Simulation summary

r2SCAN gives Co1 Ga3 Ho8 (P6₃mc) an elastic constant (C11) of 107 GPa, an elastic constant (C12) of 51.9 GPa, an elastic constant (C13) of 43.2 GPa, an elastic constant (C33) of 77.9 GPa and an elastic constant (C44) of 47.2 GPa.

r2SCAN predicts that Ca1 O12 S3 Zr1 (R3c) has an elastic constant (C11) of 98.8 GPa, an elastic constant (C12) of 50.3 GPa, an elastic constant (C13) of 69.1 GPa, an elastic constant (C33) of 73.1 GPa, an elastic constant (C44) of 43.0 GPa and an elastic constant (C14) of -17.2 GPa.

r2SCAN+rVV10 predicts that C₂₄H₁₄O₄ (P1̄) has an elastic constant (C45) of 2.3 GPa, an elastic constant (C46) of -0.7 GPa and an elastic constant (C56) of -0.5 GPa.

r2SCAN+rVV10 predicts that La2 Sb1 Sn1 (Cmcm) has an elastic constant (C44) of 16.5 GPa, an elastic constant (C55) of 66.4 GPa and an elastic constant (C66) of 23.0 GPa.

r2SCAN predicts that Bi2 F1 In1 S4 (C2/m) (remark: elastically unstable) has an elastic constant (C46) of -24.0 GPa.

r2SCAN+U predicts that RbVP2O7 (P21/c) has an elastic constant (C44) of 30.2 GPa, an elastic constant (C55) of 37.0 GPa, an elastic constant (C66) of 67.3 GPa, an elastic constant (C15) of 0.8 GPa, an elastic constant (C25) of 6.8 GPa and an elastic constant (C35) of -1.6 GPa.

r2SCAN predicts that Ag3 Sc2 (I4/mmm) has an elastic constant (C11) of 116 GPa, an elastic constant (C12) of 91.4 GPa, an elastic constant (C13) of 75.5 GPa, an elastic constant (C33) of 127 GPa, an elastic constant (C44) of 46.2 GPa and an elastic constant (C66) of 69.9 GPa.

r2SCAN predicts that Ag1 Al2 Y3 (P4/mmm) has an elastic constant (C11) of 97.0 GPa, an elastic constant (C12) of 41.5 GPa, an elastic constant (C13) of 59.5 GPa, an elastic constant (C33) of 90.0 GPa, an elastic constant (C44) of 55.5 GPa and an elastic constant (C66) of 53.1 GPa.